DFT results

When TeSe₂ [No. 166] (under uniaxial strain of +1% in the [11̄00] direction) is calculated with rev-vdW-DF2, the calculated energy band gap is 0.00 eV. We ran PBEsol on Cs2SiCl6 [Fm-3m] and found that its isotropic shear modulus μ (Hill approximation) is 6.47 GPa, its Young's modulus (Voigt–Reuss–Hill average) is 16.51 GPa, its elastic stiffness c11 is 18.77 GPa, its elastic stiffness c12 is 8.93 GPa and its elastic stiffness c44 is 7.78 GPa. We ran r2SCAN+D4 on Hg2AtBr3 [Cm] (remark: doubtful: it includes the strain energy of another functional's geometry) and found that its HgAt₂–HgBr₂ mixing energy (Cmc21 endmembers as reference) is 2.210 meV/atom. When BaSr3AsBiO [I4mm] is calculated with PBEsol (remark: doubtful), the ε(0) is 25.0. When Ca₂HfVN₄ [No. 10] (at the lattice parameters of Ca₂HfTaN₄) is calculated with BEEF-vdW, the total magnetic moment per atom is 0.12 μB per atom. We ran PET-OMat-S (machine-learned potential) on InAl₅N₄Sb₂ [No. 146] and found that its isotropic shear modulus μ (Hill approximation) is 33.42 GPa, its Young's modulus (Voigt–Reuss–Hill average) is 87.88 GPa, its elastic stiffness c11 is 146.5 GPa, its elastic stiffness c12 is 61.12 GPa, its elastic stiffness c13 is 42.23 GPa and its elastic stiffness c33 is 131.4 GPa. We ran HSE06+D3(BJ) on P₂S₃ [No. 62] and found that its electron effective mass m* is 0.51 m₀. When SnZn₄Se₅ [No. 82] is calculated with LDA, the electron effective mass m* is 0.51 m₀.